We ran r2SCAN on a Pt1 Rh1 W1(100) slab (space group #107) (slab thickness = 11.0 Å) and found that its work function is 4.5 eV.
When an Al2 Ga1 In2 Sb5(100) slab (space group #119) (slab thickness = 8.9 Å) is calculated with PBEsol, the electron affinity is 4.1 eV.